Task: estimate the PBEsol result for RbKBi₂O₄ (100) in No. 5 (9.8 Å film).
Answer: ionisation energy 5.20 eV

Q: What does PBEsol+D3 give for a (001)-oriented film of LiCaAs (about 8 Å thick, with Ba for the outermost Ca)?
A: The ionisation energy is 1.90 eV.

Q: What does mBEEF give for RbAuBr₄ (001) in No. 14 (8.7 Å film)?
A: The ionisation energy is 7.30 eV.

Task: estimate the PBEsol result for SrYCuS₃ (010) in No. 11 (7.7 Å film).
Answer: ionisation energy 4.76 eV

Q: What does LDA give for Be₂ZnSe₃ (010) in No. 9 (16.9 Å film)?
A: The ionisation energy is 5.99 eV.

Q: What does r2SCAN+D3(BJ)-ATM give for a sheet of Pd3V2S8 in P-3m1 (1 layer)?
A: The ionisation energy is 7.15 eV.

Q: What does r2SCAN give for the (101) surface of Ag2HgI4 in I-42m (17.0 Å film)?
A: The ionisation energy is 6.15 eV.

Q: What does LDA give for NaLuSe₂ (112̄0) in No. 166 (10.0 Å film)?
A: The ionisation energy is 4.93 eV.